Computed values

Q: What does HSE06 on r2SCAN+rVV10 geometries give for perovskite CaTiO3 where K substitutes for 4 Ca and Ta substitutes for 4 Ti, per 8 formula units (single stress-free SQS cell, P1) (remark: not checked against measurements)?
A: The calculated band gap is 3.71 eV.

Q: What does r²SCAN give for the V_Sb–Be_Ga pair in gallium(III) antimonide-I (minimum-energy configuration at every charge state) (remark: not checked against measurements)?
A: The lowest principal elastic dipole moment at charge +2 and E_F = E_v (positive sign: defect expands the lattice) is 5.1 eV, the intermediate principal value of the force dipole tensor (elastic dipole, positive for dilation of the crystal) in the +2 charge state, E_F at the valence band top is 5.1 eV and the maximum eigenvalue of the elastic dipole tensor P_ij for q = +2 and E_F = E_VBM (positive = expansive) is 6.0 eV.

Q: What does r2SCAN+rVV10 give for a C atom (bonded to 3 H and C; one of 2 alike) of intact adsorbed iPrOH on bare Cu2O(111) (coverage 0.81 per nm²) (remark: another termination may be more stable; the surface is metastable, as it has a lower form; includes a rearrangement of the slab)?
A: The minimum bond distance r_min(C–H) is 1.09 Å, the longest C–H bond length is 1.10 Å, the interatomic distance between bonded C atoms is 1.51 Å and the Δz above the uppermost heavy atom of the adsorbate-free surface is 2.3 Å.

Task: estimate the HSE06 result for the Au_i defect in zirconium(IV) silicate (I4_1/amd) (remark: a lower state may be missing; the carriers may be the host's own; a further charge may be stable; this method missed its lab check).
Answer: highest stable charge state 3 e

Q: What does r2SCAN+rVV10 give for HfO2:(Mg,Nb) in the polar Pca2₁ phase, on 3.12% and 6.25% of cation sites respectively (zero external stress, one Hf29Nb2MgO64 SQS supercell, one domain, index 1 for the long axis and 3 for the polar axis, pointing along P relative to fluorite) (remark: not checked against measurements)?
A: The piezoelectric strain constant d33 is -2.0 pm/V, the piezoelectric strain constant d31 is -3.2 pm/V, the piezoelectric strain constant d32 is -1.9 pm/V, the piezoelectric strain constant d15 is -2.8 pm/V, the piezoelectric strain constant d24 is 6.9 pm/V and the d33,f (clamped film, along c) is -3.55 pm/V.

Task: estimate the RPBE//rev-vdW-DF2 result for the surface reaction SiH2I2_ad → SiH2I_ad + I_ad on Si-terminated NiSi2(111) in the presence of 15.6 coadsorbed Ni per nm² (periodic surface cell of 1.15 square nanometres) (remark: not checked against measurements; an adsorbed state may be short-lived; it may split as it lands).
Answer: ΔE_rxn (species adsorbed separately) -0.79 eV

Q: What does ωB97M-V//r2SCAN+rVV10 give for the reaction Zr(N2H4)* + 4 F* → Zr vacancy + ZrF4(N2H4)(g) at a top Zr atom (originally bonded to 6 F; already out on the surface, 6.4 Å from its lattice site) on fluorinated (-111)-oriented slab of monoclinic ZrO2 with 18.0 × 10¹⁴ fluorine atoms per cm² (rebuilt surface, 1.33 nm² simulation cell) (remark: not checked against measurements; a state may be metastable; includes a rearrangement of the surface; the surface has many rebuilt forms, and lower ones may exist; the surface is metastable, as it has a lower form)?
A: The etch product desorption energy is 2.93 eV.

Q: What does optB88-vdW on rev-vdW-DF2 geometries give for an ordered monolayer of the alcohol C12H26O (R-OH → RO* + ½ H2, R = dodecyl) on clean platinum (111) surface (3.75 molecules/nm², 1 per cell) (remark: this kind of calculation missed its lab check; such changes were mostly too negative; noisy by about 0.05 eV)?
A: The change in work function after coating (Δφ) is -1.07 eV.

Task: estimate the G0W0@ωB97X-D3(BJ)//ωB97X-D3(BJ) result for gaseous IrHF (name: fluorohydridoiridium) (remark: not checked against measurements; a ground state's spin is unsure).
Answer: IE of occupied level 7, numbered from the top with degenerate levels merged 13.5 eV, IE of occupied level 8, numbered from the top with degenerate levels merged 14.2 eV, IE of occupied level 9, numbered from the top with degenerate levels merged 14.2 eV, IE of occupied level 10, numbered from the top with degenerate levels merged 15.1 eV and IE of occupied level 11, numbered from the top with degenerate levels merged 34.7 eV

Q: What does PBEsol on HSE06 geometries give for Mo on Al's site in wurtzite AlN (P63mc) (charge -1, spin 2, about C1 symmetry, nucleus: Al with 4 N at 1.86 to 1.91 Å, 3.13 Å from the atom with the most spin)?
A: The net unpaired spin inside the atomic Voronoi polyhedron is 0.027 electrons.

Task: estimate the r2SCAN-D4//rev-vdW-DF2 result for solid C4H14B2Cl6N2Si2 (SMILES C[Si](C)(Cl)[NH+]1[B-](Cl)(Cl)[NH+]([Si](C)(C)Cl)[B-]1(Cl)Cl) (molecular solid, Pbca (No. 61), 4 formula units per unit cell) (remark: the same calculation in rev-vdW-DF2 missed its lab check on differences between like compounds; melting and decomposition are ignored).
Answer: log₁₀(P_sat/Pa) at 25 °C -0.8, log₁₀(P_sat/Pa) at 100 °C 2.7, log₁₀(P_sat/Pa) at 150 °C 4.4, log₁₀(P_sat/Pa) at 200 °C 5.7 and temperature for a sublimation pressure of 1 Torr 357 K

Q: What does r2SCAN+rVV10 give for a C atom (bonded to 3 H and N; one of 6 alike) of intact adsorbed In(NMe2)3 on amorphous InGaZnO4 with a surface OH density of 6.9 nm⁻² (adsorbate coverage of 0.86 per nm²) (remark: one small patch, and a learned potential made the glass; the surface is metastable, as it has a lower form)?
A: The minimum bond distance r_min(C–H) is 1.09 Å, the longest C–H bond length is 1.10 Å, the C–N bond length is 1.47 Å and the Δz above the uppermost heavy atom of the adsorbate-free surface is 0.1 Å.

Task: estimate the r2SCAN+rVV10 result for CO2 on an a-HfO2 slab with a surface density of 6.7 F per nm² (molecular adsorption, coverage 0.84 nm⁻²) (remark: one small patch, and a learned potential made the glass; the surface is metastable, as it has a lower form; a bond of the surface opens).
Answer: net Bader charge of the adsorbate 0.03 e and E_vac(after adsorption) − E_vac(before adsorption) -0.23 eV

Task: estimate the rev-vdW-DF2 result for atomic H on mixed-terminated (Ni/Si) NiSi(111) precovered with 7.8 Ni/nm² (periodic surface cell of 1.16 square nanometres).
Answer: net Bader charge of the adsorbate -0.24 e, ΔWF on adsorption 0.08 eV and largest harmonic frequency of the adsorbed species 1383 cm⁻¹

Q: What does ωB97M-V//ωB97X-D3(BJ) give for the gas-phase dissociative ionization e⁻ + Zr(OMe)4(NCMe) → Zr(OMe)3(NCMe)⁺ + OCH3 + 2 e⁻ (NCMe: acetonitrile) (remark: not checked against measurements)?
A: The thermochemical threshold at 0 K is 8.74 eV.

Task: estimate the HSE06 + one-dimensional multiphonon theory result for the Fe_Ti defect in anatase (titanium(IV) oxide) (N↑ − N↓ equivalent to 4 μB at q = 0 and 5 μB at q = -1) (remark: other routes probably dominate; depends on where the coupling is taken; such values missed their lab check badly, and real capture can be far faster).
Answer: electron capture cross-section σ_n at 300 K via direct multiphonon emission, defect charge q = 0 before capture 2.5e-20 cm², electron capture cross-section σ_n at 150 K via direct multiphonon emission, defect charge q = 0 before capture 1.2e-20 cm², electron capture cross-section σ_n at 450 K via direct multiphonon emission, defect charge q = 0 before capture 6.9e-20 cm², direct multiphonon electron capture coefficient at 300 K for the defect in charge state 0 3.2e-13 cm³/s and activation energy of the electron capture cross-section near 300 K, charge state 0 0.05 eV

Q: What does optB88-vdW//rev-vdW-DF2 give for the elementary step *CH3OH → *CH2OH + *H on Ir(111) in the presence of 1.9 adsorbed MeCp per nm² (periodic surface cell of 1.61 square nanometres) (remark: not checked against measurements)?
A: The ΔE_rxn (species adsorbed separately) is -0.04 eV.

Task: estimate the r2SCAN+rVV10//rev-vdW-DF2 result for OH(ads) on Rh(211) at a preadsorbed hfac coverage of 1.7 nm⁻² (1.78 nm² cell, hfac: hexafluoroacetylacetonate) (remark: the same calculation in rev-vdW-DF2 missed its lab check on clean surfaces; the layer has a lower arrangement that the search missed; the search may have missed a lower arrangement of the layer; the slab's lower magnetic state isn't used; the clean surface's cell may differ in width).
Answer: shift in adsorption energy vs. the clean surface (positive if weaker) 0.00 eV

Q: What does r2SCAN+rVV10 give for an isolated Ta adatom at the B-type step (triangular microfacet) on Zn(0001) (remark: this method missed its lab check on barriers)?
A: The hop barrier on the terrace at the top of the step is 1.096 eV.

Q: What does LAK with a full core hole on r2SCAN geometries give for an O atom (of a hydroxyl; neighbours Ga at 2.07 Å (which has 5 O), In at 2.24 Å (6 O), In at 2.26 Å (6 O); H at 0.978 Å; 0.98 Å from the defect) at interstitial H (charge +1; as a hydroxyl; nearest metals In at 2.4 Å, Ga at 2.5 Å, In at 2.6 Å, Ga at 3.0 Å and Ga at 3.4 Å) in amorphous indium gallium oxide with an atomic In:Ga ratio of 1:5 (remark: such values missed their lab check; a learned potential made the glass)?
A: The shift in the O K-edge absorption threshold with respect to the same atom without the defect is 1.89 eV and the O K-edge XAS spectral centroid relative to that of the same atom in the absence of the defect is 0.78 eV.

Q: What does LAK on r2SCAN geometries give for a Zn atom (bonded to 4 O; 2.68 Å from the defect) at interstitial H (charge -1; as H on metal; nearest metals In at 1.8 Å, In at 1.9 Å, Zn at 2.7 Å, Zn at 3.4 Å and In at 3.4 Å) in amorphous In-Ga-Zn oxide (In:Ga:Zn = 5:1:3) (remark: such values missed their lab check; a learned potential made the glass; usually not the lowest form at this charge; includes a lasting rearrangement of the glass)?
A: The C_Q(⁶⁷Zn) is 17.8 MHz.

Task: estimate the transition-state theory on r2SCAN+rVV10 with RPBE's prefactor result for a single Ir adatom on Ni(100) (remark: this method missed its lab check on barriers; the prefactor is assumed, and may be tenfold off).
Answer: exchange frequency per pathway with a surface atom at 25 °C 3.9e-06 s⁻¹, exchange frequency per pathway with a surface atom at 100 °C 0.015 s⁻¹, exchange frequency per pathway with a surface atom at 250 °C 180 s⁻¹ and exchange frequency per pathway with a surface atom at 400 °C 32000 s⁻¹

Task: estimate the B3LYP-D4/C-PCM result for the second intermediate in the aqueous cleavage of the Hf-O bond of Hf(OSiH3)2(OH)-OSiH3 (a cluster model of a silicate of Hf) by HF (3 further explicit waters, etchant at 1 mol/L, a path on which the metal first binds the new group; at this point: with the bond whole and a new group other than water on the metal).
Answer: Hf–O distance to the leaving group 2.317 Å, Hf-F bond length (entering group) 2.021 Å and angle θ between the newly formed bond and the bond to the leaving group (LG) 85 deg

Task: estimate the PBEsol on r2SCAN geometries result for Bi diffusing by the vacancy mechanism in molybdenum (Im-3m) (substitutional on the Mo site, paired with V_Mo) (remark: not checked against measurements).
Answer: activation energy for migration in three dimensions 1.85 eV, peak energy of the highest impurity–vacancy exchange step, measured from the most strongly bound impurity–vacancy pair 0.33 eV and impurity–vacancy binding energy (positive if attractive) 0.95 eV

Task: estimate the r²SCAN result for an O atom (bonded to 2 In and 2 Ga; 3.66 Å from the defect) at interstitial H (charge +1; as a hydroxyl; nearest metals Ga at 2.5 Å, Ga at 2.7 Å, Ga at 2.7 Å, In at 2.7 Å and Ga at 3.3 Å) in amorphous indium gallium oxide with an atomic In:Ga ratio of 1:2 (remark: not checked against measurements; a learned potential made the glass; without the cell's charged background, about 0.2 eV higher per unit of positive charge; with the core hole its sign may differ).
Answer: initial-state O 1s core-level shift (CLS) from the mean O binding energy in the defect-free film -0.40 eV and initial-state O 1s core-level binding energy shift relative to the same atom in the defect-free structure 0.03 eV

Q: What does r²SCAN give for the H_i defect in h-boron nitride (P6_3/mmc) (N↑ − N↓ equivalent to 0 μB at q = +1 and 1 μB at q = 0) (remark: one charge is never the lowest (negative U); such values missed their lab check)?
A: The structural relaxation energy of the q = +1 state from the atomic positions of the q = 0 state is 2.79 eV, the S (q = +1, from the q = 0 geometry) is 15, the effective phonon energy at charge +1, +1/0 configuration coordinate is 188 meV, the structural relaxation energy of the q = 0 state from the atomic positions of the q = +1 state is 1.35 eV, the S (q = 0, from the q = +1 geometry) is 18 and the effective phonon energy at charge 0, +1/0 configuration coordinate is 69 meV.

Task: estimate the HSE06 result for an In vacancy in the interfacial region of pseudomorphic In0.5Ga0.5As on InP(001) (depth in InP = 0.8 Å relative to interface 1, first-shell neighbours 2×As, 2×P) (remark: one site in one model; the defect moves or rebonds away from this site; a broken-symmetry spin state; this method missed its lab check).
Answer: spacing of the (q/q−1) and (q+1/q) charge transition levels, U_eff = ε(q/q−1) − ε(q+1/q), at q = -1 -0.38 eV

Q: What does r²SCAN give for the V_Te–V_Te pair in zinc-blende cadmium(II) telluride (minimum-energy configuration at every charge state) (remark: not checked against measurements)?
A: The lowest principal elastic dipole moment at charge +2 and E_F = E_v (positive sign: defect expands the lattice) is 4.1 eV, the intermediate principal value of the force dipole tensor (elastic dipole, positive for dilation of the crystal) in the +2 charge state, E_F at the valence band top is 6.2 eV and the maximum eigenvalue of the elastic dipole tensor P_ij for q = +2 and E_F = E_VBM (positive = expansive) is 6.9 eV.

Task: estimate the PBEsol ΔSCF on r2SCAN+rVV10 geometries result for an As atom (bonded to 3 H, and to Ga of the surface) of intact adsorbed AsH3 on clean (10-10) surface of GaN (adsorbate coverage of 1.01 per nm²) (remark: its lab check passed, but had no case like this; its calibration, in a metal, may not carry over).
Answer: As 3d5/2 binding energy (referenced to the vacuum level of the adsorbate-free surface, calibrated to one measured line) 48.42 eV

Task: estimate the HSE06 result for a Si monovacancy near the interface between SiO2 and Si(111) (Δz = 0.9 Å into Si from interface 1, bonded to 1 O, 3 Si) (remark: one site in one model; the carrier is trapped on other atoms nearby; its rebonding leaves an atom further out short of a bond).
Answer: minimum silicon–silicon separation across the vacancy in the -1 charge state 2.54 Å and largest atomic Hirshfeld spin population, on Si, charge state -1 0.43 μ_B

Task: estimate the DD-r2SCAN result for Pt on Si's site next to Sn on Si's site in diamond cubic Si (Fd-3m) (in its lowest form at each charge) (remark: the spin is unsure).
Answer: lowest eigenvalue of the elastic dipole tensor in charge state 0 (positive for lattice expansion) -0.9 eV, intermediate eigenvalue of the elastic dipole tensor in charge state 0 (positive for lattice expansion) 1.1 eV and largest eigenvalue of the defect force-dipole tensor at charge 0 (positive when the defect expands the lattice) 16.9 eV

Task: estimate the r²SCAN result for the C_O defect in β-gallia (4i site, CN = 3 (Ga), mean d = 1.87 Å).
Answer: unpaired electron count at charge +6 0.0